First-principles data

hybrid DFT (HSE06) predicts that the carbon-magnesium pair (C$_\text{N}$–Mg$_\text{Al}$) in wurtzite AlN in #186 (charge +1, spin 1/2, about C1 symmetry, nucleus: Al with 4 N at 1.87 to 1.96 Å, 2.91 Å from the atom with the most spin) (remark: this charge is never the stable one; the isotropic part lacks core polarization) has a principal ²⁷Al hyperfine value (smallest in size) of 34.3 MHz, a principal ²⁷Al hyperfine value (middle in size) of 35.1 MHz and a principal ²⁷Al hyperfine value (largest in size) of 46.1 MHz.
rev-vdW-DF2 gives SiF adsorbed on Si-terminated NbSi2(10-12) precovered with 13.7 Si per nm² (1.53 nm² cell) (remark: this method missed its lab check on clean surfaces; the surface itself rearranges; the layer has a lower arrangement that the search missed) a formation energy (against HF(g), SiH4(g) and H2(g)) of -1.37 eV and a change in adsorption energy from the clean surface (positive if weaker) of 0.53 eV.
HSE06 on r²SCAN geometries gives a Zn atom (neighbours O at 1.93, 1.96, 1.97 and 2.05 Å; nearest metal Zn at 3.08 Å; 2.43 Å from the defect) at interstitial H (charge +1; as a hydroxyl; nearest metals Zn at 2.4 Å, Zn at 2.5 Å, Zn at 2.6 Å, Zn at 2.7 Å and In at 2.7 Å) in amorphous indium zinc oxide with an atomic In:Zn ratio of 1:2 (remark: such values missed their lab check; a learned potential made the glass) a quadrupole coupling C_Q of ⁶⁷Zn of 15.0 MHz and a field-gradient asymmetry η of 0.39.
RPBE//r²SCAN+rVV10 predicts that the reaction O-InMe2* + MeOH → O-InMe(OMe)* + CH4 (co-reactant's ligand exchange; following O-H* + InMe3 → O-InMe2* + CH4; the grafted In is bonded to one O and one OH of the surface) on hydroxylated α-cristobalite SiO$_{2}$(101) (single silanols, 4.9 OH/nm²) (lateral cell size 1.63 nm²) (remark: r2SCAN+rVV10 missed its lab check on barriers) has an activation barrier (from the adsorbed state) of 1.23 eV, a transition-state energy (relative to the separated reactants) of 0.87 eV and a reverse barrier (from the adsorbed products) of 1.63 eV.
transition-state theory on HSE06-D3(BJ)//r²SCAN+rVV10 predicts that the etch step (*N)2SiF2 + HF(g) + HF(g) → (*N)SiF3 + *NH + HF(g) (HF breaking the Si-N back bond, with a second HF as the proton's relay; once the site has reacted with 1 HF; the site also has a dative bond to *NH2) on β-Si3N4(0001) with 6.0 NH2 and 6.0 NH per nm² (1.50 nm² cell) (remark: r2SCAN+rVV10 missed its lab check on barriers; a barrierless path may exist; a higher saddle may lie on the way; a lower path may exist; the saddle covers only a later part of the step) has a log10 of the rate constant of crossing the barrier in s⁻¹ (from the adsorbed state, 25 °C) of -9.4, a log10 of the rate constant of crossing the barrier in s⁻¹ (from the adsorbed state, 250 °C) of 0.0 and a log10 of the rate constant of crossing the barrier in s⁻¹ (from the adsorbed state, 600 °C) of 5.1.
RPBE//rev-vdW-DF2 gives SiH$_{2}$Cl$_{2}$ adsorbed on Si-terminated IrSi(011) (axes b < a < c) carrying 8.9 preadsorbed Cl per nm² (lateral cell area: 1.57 nm²) (remark: the same calculation in rev-vdW-DF2 missed its lab check on clean surfaces) an adsorption energy (negative if bound) of 0.26 eV.
DD-r²SCAN predicts that the aluminum-vacancy pair (Al$_\text{Sc}$–V$_\text{O}$) in cubic Sc$_{2}$O$_{3}$ (charge-state-specific ground-state geometry) (remark: the supercell may bias an open shell's anisotropy; not checked against measurements) has a lowest principal value of the elastic dipole (positive if it expands the crystal) (charge +1, Fermi level at the valence band top) of -11.7 eV, a middle principal value of the elastic dipole (positive if it expands the crystal) (charge +1, Fermi level at the valence band top) of -8.5 eV and a highest principal value of the elastic dipole (positive if it expands the crystal) (charge +1, Fermi level at the valence band top) of -5.8 eV.
RPBE on rescaled PBEsol geometries gives the (597) surface plane of NiSi$_{2}$ (structure: fluorite (C1), reconstruction: none, vicinal to: (111), terrace termination: full Si-Ni-Si layer, edge termination: second lowest in PBEsol energy at mid-range μ, least coordinated atom: Si (CN 5), Si surplus over bulk and terraces: 1 per period) (remark: not checked against measurements) a surface energy (chemical potentials midway between the pure elements' limits) of 1.0 J/m².